Y2RuNi (P4/mmm) by DFT (PBEsol) -> shear modulus (VRH average) 47.51 GPa, Hill-averaged Young's modulus 124.2 GPa, elastic constant C11 200.3 GPa, elastic constant C12 50.01 GPa, elastic constant C13 72.85 GPa, elastic constant C33 177.2 GPa
rhombohedral Sb (R-3m) by hybrid DFT (HSE06) (remark: doubtful) -> mean density of states in a window of roughly ±0.4 eV centred on EF 0.126 states/eV per atom